Relaxed structures from a DFT study of CH3 adsorbed on Al-terminated RuAl(100) precovered with 3.1 (Cp) per nm²

They can include metastable forms and reference structures, such as a clean host or a free molecule. Learned potentials proposed many of the starting structures, and made any amorphous part.

A slab (Al72C26H28Ru54), relaxed in rev-vdW-DF2 with the first 72 atoms held:
180
Lattice="12.6974 0 0 0 12.6974 0 0 0 27.5" pbc="T T F"
Al 0 0 6
Al 4.233 0 6
Al 8.465 0 6
Al 2.116 2.116 6
Al 6.349 2.116 6
Al 10.581 2.116 6
Al 0 4.233 6
Al 4.233 4.233 6
Al 8.465 4.233 6
Al 2.116 6.349 6
Al 6.349 6.349 6
Al 10.581 6.349 6
Al 0 8.465 6
Al 4.233 8.465 6
Al 8.465 8.465 6
Al 2.116 10.581 6
Al 6.349 10.581 6
Al 10.581 10.581 6
Ru 2.116 0 7.496
Ru 6.349 0 7.496
Ru 10.581 0 7.496
Ru 0 2.116 7.496
Ru 4.233 2.116 7.496
Ru 8.465 2.116 7.496
Ru 2.116 4.233 7.496
Ru 6.349 4.233 7.496
Ru 10.581 4.233 7.496
Ru 0 6.349 7.496
Ru 4.233 6.349 7.496
Ru 8.465 6.349 7.496
Ru 2.116 8.465 7.496
Ru 6.349 8.465 7.496
Ru 10.581 8.465 7.496
Ru 0 10.581 7.496
Ru 4.233 10.581 7.496
Ru 8.465 10.581 7.496
Al 0 0 8.993
Al 4.233 0 8.993
Al 8.465 0 8.993
Al 2.116 2.116 8.993
Al 6.349 2.116 8.993
Al 10.581 2.116 8.993
Al 0 4.233 8.993
Al 4.233 4.233 8.993
Al 8.465 4.233 8.993
Al 2.116 6.349 8.993
Al 6.349 6.349 8.993
Al 10.581 6.349 8.993
Al 0 8.465 8.993
Al 4.233 8.465 8.993
Al 8.465 8.465 8.993
Al 2.116 10.581 8.993
Al 6.349 10.581 8.993
Al 10.581 10.581 8.993
Ru 2.116 0 10.489
Ru 6.349 0 10.489
Ru 10.581 0 10.489
Ru 0 2.116 10.489
Ru 4.233 2.116 10.489
Ru 8.465 2.116 10.489
Ru 2.116 4.233 10.489
Ru 6.349 4.233 10.489
Ru 10.581 4.233 10.489
Ru 0 6.349 10.489
Ru 4.233 6.349 10.489
Ru 8.465 6.349 10.489
Ru 2.116 8.465 10.489
Ru 6.349 8.465 10.489
Ru 10.581 8.465 10.489
Ru 0 10.581 10.489
Ru 4.233 10.581 10.489
Ru 8.465 10.581 10.489
Al 0.017 0.012 11.973
Al 2.094 2.12 11.98
Al 6.357 2.113 11.959
Al 10.588 2.126 11.961
Al 0.008 4.221 11.993
Al 8.465 4.213 11.961
Al 4.218 4.258 11.978
Al 2.127 6.321 11.979
Al 6.324 6.365 11.976
Al 10.595 6.362 11.963
Al 4.258 8.451 11.967
Al 8.47 8.484 11.975
Al 12.678 8.451 11.967
Al 2.125 10.605 11.958
Al 6.361 10.574 11.987
Al 10.569 10.559 11.969
Al 4.224 12.69 11.96
Al 8.452 12.694 11.964
Ru 4.208 2.141 13.446
Ru 8.453 6.337 13.434
Ru 2.117 8.458 13.42
Ru 10.593 12.681 13.439
Ru 8.452 2.135 13.548
Ru 6.347 4.248 13.52
Ru 10.591 4.229 13.506
Ru 12.692 6.319 13.524
Ru 0.001 10.573 13.499
Ru 4.261 10.585 13.521
Ru 6.352 12.672 13.535
Ru 0.027 2.127 13.568
Ru 2.087 4.245 13.572
Ru 4.256 6.319 13.587
Ru 6.342 8.485 13.573
Ru 10.62 8.492 13.583
Ru 8.457 10.576 13.567
Ru 2.082 12.696 13.562
Al 4.218 0.049 14.745
Al 8.508 0.009 14.785
Al 6.296 2.11 14.751
Al 10.591 2.073 14.75
Al 10.538 6.348 14.772
Al 8.483 8.422 14.783
Al 4.182 8.459 14.785
Al 2.127 10.535 14.765
Al 2.159 2.116 14.917
Al 4.227 4.183 14.899
Al 8.485 4.281 14.859
Al 2.109 6.41 14.856
Al 6.423 6.363 14.909
Al 0.089 8.439 14.877
Al 10.597 10.642 14.88
Al 12.632 12.687 14.91
Al 12.659 4.224 15.075
Al 6.379 10.589 15.057
H 4.91 10.954 16.832
C 12.342 4.199 17.082
C 5.964 10.802 17.124
C 12.185 12.345 17.137
C 2.626 2.101 17.238
C 2.92 3.493 17.227
H 11.353 3.739 17.224
H 6.82 4.019 17.249
H 2.188 4.288 17.193
C 7.476 4.881 17.226
C 7.068 6.251 17.211
C 1.618 7.036 17.16
C 0.704 8.158 17.158
H 11.687 10.14 17.233
C 11.338 11.166 17.152
C 4.317 3.666 17.301
C 8.879 4.829 17.277
H 1.298 6.004 17.277
C 11.33 0.757 17.419
C 3.873 1.416 17.447
H 1.639 1.683 17.445
H 9.463 3.924 17.426
C 9.364 6.176 17.373
C 8.262 7.035 17.358
C 2.913 7.535 17.417
H 12.335 8.056 17.384
C 1.484 9.317 17.439
C 10.015 11.583 17.373
H 0.553 12.331 17.387
H 6.585 0.254 17.469
C 10.008 0.303 17.515
C 4.895 2.362 17.482
H 4.807 4.616 17.511
H 6.068 6.595 17.486
H 3.808 6.926 17.538
H 8.28 8.115 17.513
H 9.151 10.932 17.481
H 3.992 0.347 17.629
H 11.671 1.778 17.572
H 12.26 5.192 17.555
H 10.4 6.464 17.557
C 2.834 8.942 17.558
H 1.098 10.316 17.619
H 9.132 0.912 17.734
H 5.942 2.156 17.706
H 0.338 3.613 17.706
H 5.847 8.643 17.791
H 3.657 9.603 17.817
C 6.606 11.922 17.817
C 6.229 9.644 17.975
C 7.242 11.451 18.939
C 7.019 10.031 19.033
H 7.847 12.036 19.632
H 7.416 9.379 19.811

A slab (Al72C26H28Ru54), relaxed in rev-vdW-DF2 with the first 72 atoms held:
180
Lattice="12.6974 0 0 0 12.6974 0 0 0 27.5" pbc="T T F"
Al 0 0 6
Al 4.233 0 6
Al 8.465 0 6
Al 2.116 2.116 6
Al 6.349 2.116 6
Al 10.581 2.116 6
Al 0 4.233 6
Al 4.233 4.233 6
Al 8.465 4.233 6
Al 2.116 6.349 6
Al 6.349 6.349 6
Al 10.581 6.349 6
Al 0 8.465 6
Al 4.233 8.465 6
Al 8.465 8.465 6
Al 2.116 10.581 6
Al 6.349 10.581 6
Al 10.581 10.581 6
Ru 2.116 0 7.496
Ru 6.349 0 7.496
Ru 10.581 0 7.496
Ru 0 2.116 7.496
Ru 4.233 2.116 7.496
Ru 8.465 2.116 7.496
Ru 2.116 4.233 7.496
Ru 6.349 4.233 7.496
Ru 10.581 4.233 7.496
Ru 0 6.349 7.496
Ru 4.233 6.349 7.496
Ru 8.465 6.349 7.496
Ru 2.116 8.465 7.496
Ru 6.349 8.465 7.496
Ru 10.581 8.465 7.496
Ru 0 10.581 7.496
Ru 4.233 10.581 7.496
Ru 8.465 10.581 7.496
Al 0 0 8.993
Al 4.233 0 8.993
Al 8.465 0 8.993
Al 2.116 2.116 8.993
Al 6.349 2.116 8.993
Al 10.581 2.116 8.993
Al 0 4.233 8.993
Al 4.233 4.233 8.993
Al 8.465 4.233 8.993
Al 2.116 6.349 8.993
Al 6.349 6.349 8.993
Al 10.581 6.349 8.993
Al 0 8.465 8.993
Al 4.233 8.465 8.993
Al 8.465 8.465 8.993
Al 2.116 10.581 8.993
Al 6.349 10.581 8.993
Al 10.581 10.581 8.993
Ru 2.116 0 10.489
Ru 6.349 0 10.489
Ru 10.581 0 10.489
Ru 0 2.116 10.489
Ru 4.233 2.116 10.489
Ru 8.465 2.116 10.489
Ru 2.116 4.233 10.489
Ru 6.349 4.233 10.489
Ru 10.581 4.233 10.489
Ru 0 6.349 10.489
Ru 4.233 6.349 10.489
Ru 8.465 6.349 10.489
Ru 2.116 8.465 10.489
Ru 6.349 8.465 10.489
Ru 10.581 8.465 10.489
Ru 0 10.581 10.489
Ru 4.233 10.581 10.489
Ru 8.465 10.581 10.489
Al 0.02 0.005 11.964
Al 8.441 0.005 11.969
Al 2.104 2.113 11.963
Al 6.368 2.104 11.971
Al 10.569 2.138 11.966
Al 0.001 4.235 11.991
Al 8.475 4.215 11.975
Al 4.227 4.252 11.963
Al 2.108 6.331 11.965
Al 6.341 6.355 11.963
Al 10.6 6.358 11.983
Al 4.249 8.462 11.958
Al 8.477 8.477 11.974
Al 12.671 8.45 11.979
Al 10.572 10.548 11.969
Al 2.124 10.601 11.961
Al 6.354 10.591 11.986
Al 4.231 12.685 11.966
Ru 4.244 2.136 13.436
Ru 2.104 8.462 13.426
Ru 10.586 12.684 13.415
Ru 0.007 2.126 13.52
Ru 6.35 4.22 13.519
Ru 10.607 4.234 13.542
Ru 2.102 4.252 13.534
Ru 4.232 6.327 13.544
Ru 8.49 6.334 13.46
Ru 6.341 8.499 13.542
Ru 4.257 10.585 13.534
Ru 12.694 10.581 13.512
Ru 8.427 2.142 13.578
Ru 12.674 6.319 13.559
Ru 10.617 8.475 13.596
Ru 8.45 10.579 13.55
Ru 2.078 12.678 13.568
Ru 6.358 12.687 13.569
Al 6.388 6.357 14.741
Al 4.214 0.047 14.751
Al 8.523 0.01 14.8
Al 2.16 2.122 14.767
Al 10.575 2.066 14.758
Al 2.097 6.407 14.823
Al 8.472 8.431 14.783
Al 4.178 8.456 14.764
Al 2.121 10.52 14.802
Al 10.581 10.639 14.847
Al 12.612 0.015 14.896
Al 6.268 2.107 14.923
Al 4.215 4.19 14.862
Al 8.475 4.278 14.885
Al 10.55 6.349 14.931
Al 0.076 8.455 14.91
Al 0.025 4.206 15.074
Al 6.382 10.601 15.058
H 4.957 10.831 16.899
C 0.25 3.977 17.081
C 0.609 8.423 17.146
C 6.005 10.589 17.144
C 5.668 2.271 17.204
C 5.204 3.629 17.221
H 10.42 3.975 17.173
H 5.826 4.518 17.237
C 9.765 4.838 17.21
C 10.192 6.201 17.186
C 1.363 7.198 17.249
C 11.412 11.389 17.217
C 12.027 12.69 17.16
C 10.96 0.941 17.31
H 0.12 2.916 17.349
C 3.804 3.625 17.307
C 8.367 4.801 17.337
H 0.923 6.206 17.308
H 11.94 10.447 17.293
C 10.022 11.548 17.318
H 0.366 0.192 17.448
C 9.744 0.25 17.376
C 4.504 1.448 17.39
C 3.372 2.263 17.419
H 1.287 4.21 17.359
H 3.184 4.508 17.442
H 11.211 6.516 17.42
C 9.017 6.998 17.425
H 5.859 8.338 17.361
H 12.249 8.477 17.422
C 1.55 9.492 17.368
H 9.286 10.757 17.444
H 6.681 1.974 17.489
H 11.093 2.008 17.479
H 7.794 3.898 17.536
C 7.913 6.154 17.503
C 2.712 7.523 17.461
C 2.825 8.939 17.532
H 1.302 10.542 17.524
H 4.515 0.369 17.552
H 8.768 0.695 17.562
H 2.348 1.937 17.61
H 3.527 6.816 17.617
H 8.999 8.078 17.568
H 6.89 6.465 17.718
C 6.259 9.277 17.742
H 12.313 4.554 17.771
H 3.732 9.487 17.774
H 6.664 12.612 17.925
C 6.688 11.532 18.029
C 7.082 9.431 18.834
C 7.34 10.835 19.017
H 7.477 8.632 19.461
H 7.968 11.263 19.798

A slab (Al72C26H28Ru54), relaxed in rev-vdW-DF2 with the first 72 atoms held:
180
Lattice="12.6974 0 0 0 12.6974 0 0 0 27.5" pbc="T T F"
Al 0 0 6
Al 4.233 0 6
Al 8.465 0 6
Al 2.116 2.116 6
Al 6.349 2.116 6
Al 10.581 2.116 6
Al 0 4.233 6
Al 4.233 4.233 6
Al 8.465 4.233 6
Al 2.116 6.349 6
Al 6.349 6.349 6
Al 10.581 6.349 6
Al 0 8.465 6
Al 4.233 8.465 6
Al 8.465 8.465 6
Al 2.116 10.581 6
Al 6.349 10.581 6
Al 10.581 10.581 6
Ru 2.116 0 7.496
Ru 6.349 0 7.496
Ru 10.581 0 7.496
Ru 0 2.116 7.496
Ru 4.233 2.116 7.496
Ru 8.465 2.116 7.496
Ru 2.116 4.233 7.496
Ru 6.349 4.233 7.496
Ru 10.581 4.233 7.496
Ru 0 6.349 7.496
Ru 4.233 6.349 7.496
Ru 8.465 6.349 7.496
Ru 2.116 8.465 7.496
Ru 6.349 8.465 7.496
Ru 10.581 8.465 7.496
Ru 0 10.581 7.496
Ru 4.233 10.581 7.496
Ru 8.465 10.581 7.496
Al 0 0 8.993
Al 4.233 0 8.993
Al 8.465 0 8.993
Al 2.116 2.116 8.993
Al 6.349 2.116 8.993
Al 10.581 2.116 8.993
Al 0 4.233 8.993
Al 4.233 4.233 8.993
Al 8.465 4.233 8.993
Al 2.116 6.349 8.993
Al 6.349 6.349 8.993
Al 10.581 6.349 8.993
Al 0 8.465 8.993
Al 4.233 8.465 8.993
Al 8.465 8.465 8.993
Al 2.116 10.581 8.993
Al 6.349 10.581 8.993
Al 10.581 10.581 8.993
Ru 2.116 0 10.489
Ru 6.349 0 10.489
Ru 10.581 0 10.489
Ru 0 2.116 10.489
Ru 4.233 2.116 10.489
Ru 8.465 2.116 10.489
Ru 2.116 4.233 10.489
Ru 6.349 4.233 10.489
Ru 10.581 4.233 10.489
Ru 0 6.349 10.489
Ru 4.233 6.349 10.489
Ru 8.465 6.349 10.489
Ru 2.116 8.465 10.489
Ru 6.349 8.465 10.489
Ru 10.581 8.465 10.489
Ru 0 10.581 10.489
Ru 4.233 10.581 10.489
Ru 8.465 10.581 10.489
Al 8.447 0.004 11.975
Al 2.106 2.122 11.96
Al 6.371 2.103 11.968
Al 10.568 2.128 11.962
Al 0.011 4.239 11.993
Al 4.22 4.249 11.973
Al 8.478 4.212 11.967
Al 2.113 6.325 11.981
Al 6.324 6.356 11.958
Al 10.608 6.359 11.978
Al 12.673 8.449 11.979
Al 4.238 8.454 11.961
Al 8.478 8.489 11.967
Al 2.119 10.587 11.959
Al 6.356 10.591 11.987
Al 10.565 10.555 11.977
Al 0.018 12.695 11.961
Al 4.236 12.682 11.963
Ru 4.248 2.124 13.435
Ru 8.47 6.346 13.42
Ru 10.593 12.681 13.437
Ru 0.004 2.122 13.505
Ru 6.356 4.231 13.5
Ru 10.608 4.226 13.522
Ru 2.09 8.436 13.45
Ru 6.344 8.49 13.519
Ru 4.258 10.583 13.535
Ru 12.681 10.575 13.522
Ru 2.097 12.683 13.546
Ru 8.437 2.152 13.582
Ru 2.104 4.255 13.566
Ru 4.234 6.31 13.565
Ru 12.684 6.316 13.572
Ru 10.611 8.486 13.587
Ru 8.444 10.572 13.572
Ru 6.353 12.686 13.566
Al 4.183 8.447 14.745
Al 2.122 10.528 14.748
Al 4.223 0.043 14.786
Al 8.507 0.016 14.783
Al 2.16 2.123 14.751
Al 10.581 2.073 14.764
Al 6.395 6.356 14.77
Al 8.47 8.412 14.781
Al 12.649 0.016 14.861
Al 6.286 2.128 14.878
Al 4.24 4.159 14.908
Al 8.488 4.318 14.882
Al 10.518 6.339 14.851
Al 2.116 6.383 14.92
Al 0.048 8.453 14.902
Al 10.566 10.65 14.915
Al 0.007 4.186 15.073
Al 6.34 10.607 15.056
H 5.983 9.126 16.818
C 4.564 3.675 17.14
C 0.019 3.847 17.077
C 8.742 4.903 17.148
C 6.121 10.179 17.12
H 0.465 2.85 17.205
C 5.744 2.829 17.153
H 6.769 3.178 17.247
C 9.864 5.818 17.169
H 12.627 6.372 17.177
C 2.116 6.805 17.233
C 0.726 7.102 17.222
H 0.216 11.002 17.237
C 10.681 11.252 17.203
C 12.052 11.659 17.223
C 12.106 0.363 17.284
H 10.896 5.498 17.283
C 0.555 8.499 17.308
C 10.759 0.848 17.389
H 0.313 0.947 17.44
C 5.327 1.504 17.363
C 3.455 2.816 17.408
H 8.842 3.839 17.382
H 4.574 4.737 17.4
C 7.58 5.685 17.427
H 2.531 5.815 17.436
C 9.365 7.11 17.427
H 3.962 10.776 17.442
C 9.899 12.447 17.364
H 5.979 0.64 17.468
C 3.91 1.493 17.497
H 11.719 3.769 17.541
C 2.803 8.05 17.459
H 12.302 8.988 17.522
C 1.859 9.072 17.502
H 10.337 10.252 17.479
H 8.818 12.465 17.52
H 10.472 1.885 17.573
H 2.433 3.155 17.562
H 6.579 5.298 17.597
C 7.956 7.032 17.558
H 9.974 8.003 17.559
H 3.872 8.166 17.64
H 3.301 0.616 17.711
H 0.609 4.523 17.716
H 2.067 10.117 17.731
H 7.294 7.856 17.817
H 8.272 10.074 17.814
C 4.986 10.804 17.804
C 7.266 10.448 17.987
C 5.438 11.436 18.937
C 6.859 11.226 19.046
H 4.84 12.032 19.626
H 7.497 11.623 19.835

A slab (Al72C26H28Ru54), relaxed in rev-vdW-DF2 with the first 72 atoms held:
180
Lattice="12.6974 0 0 0 12.6974 0 0 0 27.5" pbc="T T F"
Al 0 0 6
Al 4.233 0 6
Al 8.465 0 6
Al 2.116 2.116 6
Al 6.349 2.116 6
Al 10.581 2.116 6
Al 0 4.233 6
Al 4.233 4.233 6
Al 8.465 4.233 6
Al 2.116 6.349 6
Al 6.349 6.349 6
Al 10.581 6.349 6
Al 0 8.465 6
Al 4.233 8.465 6
Al 8.465 8.465 6
Al 2.116 10.581 6
Al 6.349 10.581 6
Al 10.581 10.581 6
Ru 2.116 0 7.496
Ru 6.349 0 7.496
Ru 10.581 0 7.496
Ru 0 2.116 7.496
Ru 4.233 2.116 7.496
Ru 8.465 2.116 7.496
Ru 2.116 4.233 7.496
Ru 6.349 4.233 7.496
Ru 10.581 4.233 7.496
Ru 0 6.349 7.496
Ru 4.233 6.349 7.496
Ru 8.465 6.349 7.496
Ru 2.116 8.465 7.496
Ru 6.349 8.465 7.496
Ru 10.581 8.465 7.496
Ru 0 10.581 7.496
Ru 4.233 10.581 7.496
Ru 8.465 10.581 7.496
Al 0 0 8.993
Al 4.233 0 8.993
Al 8.465 0 8.993
Al 2.116 2.116 8.993
Al 6.349 2.116 8.993
Al 10.581 2.116 8.993
Al 0 4.233 8.993
Al 4.233 4.233 8.993
Al 8.465 4.233 8.993
Al 2.116 6.349 8.993
Al 6.349 6.349 8.993
Al 10.581 6.349 8.993
Al 0 8.465 8.993
Al 4.233 8.465 8.993
Al 8.465 8.465 8.993
Al 2.116 10.581 8.993
Al 6.349 10.581 8.993
Al 10.581 10.581 8.993
Ru 2.116 0 10.489
Ru 6.349 0 10.489
Ru 10.581 0 10.489
Ru 0 2.116 10.489
Ru 4.233 2.116 10.489
Ru 8.465 2.116 10.489
Ru 2.116 4.233 10.489
Ru 6.349 4.233 10.489
Ru 10.581 4.233 10.489
Ru 0 6.349 10.489
Ru 4.233 6.349 10.489
Ru 8.465 6.349 10.489
Ru 2.116 8.465 10.489
Ru 6.349 8.465 10.489
Ru 10.581 8.465 10.489
Ru 0 10.581 10.489
Ru 4.233 10.581 10.489
Ru 8.465 10.581 10.489
Al 8.447 0.003 11.975
Al 2.105 2.122 11.959
Al 6.372 2.104 11.968
Al 10.567 2.127 11.963
Al 0.01 4.239 11.992
Al 4.221 4.25 11.973
Al 8.478 4.211 11.967
Al 2.113 6.326 11.981
Al 6.324 6.356 11.959
Al 10.608 6.359 11.978
Al 12.673 8.449 11.979
Al 4.238 8.454 11.962
Al 8.478 8.489 11.967
Al 2.118 10.586 11.96
Al 6.356 10.591 11.987
Al 10.565 10.556 11.977
Al 0.017 12.695 11.961
Al 4.235 12.681 11.963
Ru 4.247 2.123 13.431
Ru 8.468 6.345 13.42
Ru 10.593 12.681 13.439
Ru 0.004 2.121 13.504
Ru 6.355 4.231 13.501
Ru 10.608 4.226 13.523
Ru 2.09 8.435 13.452
Ru 6.343 8.489 13.52
Ru 4.257 10.583 13.536
Ru 12.681 10.575 13.523
Ru 2.096 12.683 13.544
Ru 8.436 2.152 13.583
Ru 2.103 4.255 13.565
Ru 4.234 6.309 13.567
Ru 12.684 6.315 13.572
Ru 10.612 8.487 13.587
Ru 8.444 10.572 13.573
Ru 6.351 12.686 13.563
Al 2.161 2.123 14.75
Al 4.183 8.448 14.746
Al 2.122 10.53 14.747
Al 4.221 0.045 14.787
Al 8.504 0.016 14.781
Al 10.581 2.073 14.764
Al 10.517 6.341 14.847
Al 6.395 6.355 14.774
Al 8.471 8.412 14.78
Al 12.65 0.017 14.863
Al 6.285 2.128 14.877
Al 4.239 4.156 14.904
Al 8.488 4.318 14.885
Al 2.116 6.381 14.921
Al 0.048 8.452 14.905
Al 10.565 10.65 14.916
Al 0.006 4.186 15.073
Al 6.339 10.609 15.055
H 5.992 9.129 16.809
C 4.551 3.639 17.145
C 0.02 3.849 17.079
C 8.735 4.901 17.147
C 6.122 10.181 17.117
H 0.404 2.826 17.205
C 5.733 2.797 17.155
C 9.84 5.836 17.175
H 12.64 6.345 17.175
C 2.125 6.798 17.235
C 0.732 7.084 17.222
H 0.205 10.961 17.224
C 10.678 11.253 17.209
C 12.055 11.634 17.22
C 12.137 0.338 17.273
H 6.757 3.148 17.261
H 10.879 5.537 17.288
C 0.549 8.479 17.308
C 10.799 0.848 17.391
H 0.358 0.9 17.432
C 5.32 1.468 17.353
C 3.443 2.775 17.396
H 8.853 3.839 17.382
H 4.557 4.7 17.409
C 7.558 5.663 17.423
H 2.547 5.812 17.435
C 9.318 7.118 17.431
C 9.919 12.464 17.375
H 5.974 0.606 17.456
C 3.902 1.452 17.478
H 2.418 3.109 17.549
C 2.801 8.048 17.462
H 12.291 8.957 17.527
C 1.849 9.062 17.506
H 10.318 10.259 17.485
H 3.958 10.754 17.452
H 8.839 12.503 17.534
H 10.533 1.89 17.573
H 11.725 3.837 17.56
H 6.564 5.258 17.589
C 7.909 7.015 17.559
H 9.91 8.022 17.566
H 3.869 8.172 17.645
H 3.295 0.572 17.684
H 0.66 4.492 17.702
H 2.048 10.109 17.737
H 7.233 7.827 17.816
H 8.275 10.087 17.803
C 4.984 10.788 17.812
C 7.267 10.452 17.983
C 5.433 11.413 18.949
C 6.857 11.216 19.051
H 4.83 11.995 19.647
H 7.493 11.61 19.843
